Simulation summary

A Zn atom (neighbours O at 1.91, 1.93, 1.96 and 2.03 Å; nearest metal Ga at 2.92 Å) in InGaZnO₄ (amorphous) (quenched structure 3, no defects) was studied in r2SCAN (remark: not checked against measurements; a learned potential made the glass), where its initial-state Zn 1s core-level shift (CLS) from the mean Zn binding energy in the defect-free film equals -0.41 eV.

The B–O complex (B_C–Oᵢ) in 4H-SiC (4H polytype, charge 0, spin 1/2, on the hexagonal site of C, about Cs symmetry, nucleus: O with 1 B at 1.40 Å and 2 Si at 1.63 to 1.85 Å, part of the defect, 1.4 Å from the atom with the most spin) was studied in PBEsol on HSE06 geometries (remark: this charge is never the stable one), where its isotropic hyperfine parameter a for ¹⁷O equals -44.5 MHz, its b(¹⁷O) in A∥ = a + 2b equals -13.7 MHz, its ¹⁷O nuclear quadrupole coupling e²Qq/h equals 5.29 MHz and its Voronoi spin population of the atom equals 0.087 electrons.

MoOF4 adsorbed on β-Si₃N₄(0001) with mixed OH/NH termination (6.0 and 6.0 groups per nm², respectively) (supercell area of 1.50 nm²) was studied in transition-state theory on r²SCAN+rVV10 (remark: not checked against measurements; includes a surface proton's move; the slab has a lower form), where its Arrhenius desorption activation energy of the intact molecule at 250 °C equals 1.07 eV, its log10(A_des / s⁻¹) for molecular desorption at 250 °C equals 17.1, its log10 of the first-order rate constant for molecular desorption in s⁻¹ at 150 °C equals 4.3, its log10 of the first-order rate constant for molecular desorption in s⁻¹ at 250 °C equals 6.8, its log10 of the first-order rate constant for molecular desorption in s⁻¹ at 350 °C equals 8.4 and its log10 of the first-order rate constant for molecular desorption in s⁻¹ at 450 °C equals 9.6.

N on O's site in amorphous In-Ga-Zn oxide (In:Ga:Zn = 2:2:1) (at an O site originally bonded to Ga at 1.83 Å, Zn at 1.99 Å, In at 2.18 Å) was studied in HSE06 (remark: a learned potential made the glass; not checked against measurements, and a related check on crystals missed; a single hole may be bound too weakly; one site in one model), where its effective correlation energy U_eff equals 0.12 eV.